Calculated properties

crystal & system & functional & remark & ZPVE correction to the activation barrier from the adsorbed state [eV] & ΔZPE of the transition state relative to the separated reactants [eV] \\
\hline
clean α-Al$_{2}$O$_{3}$(0001) & ligand transfer O* + MoF6 → O-MoF5* + F*, which hands F to a top Al atom (originally bonded to 3 O), 1.37 nm² cell & r2SCAN+rVV10 & other bonds change too & -0.02 & 0.01 \\